First-principles data

Compound; Case; Theory; Remark; Segregation energy at the most stable site, relative to an interstitial site in bulk Ir (negative = favorable segregation) [eV]
H solute at the Σ9(221)[1-10] STGB in fcc Ir; one segregated atom for every 0.89 nm² of boundary; DFT-PBEsol; the same calculation in r2SCAN missed its lab check; -0.82